Q: What does DFT (r2SCAN) give for Zn2IrSr in Cmcm?
A: The bulk modulus is 54 GPa.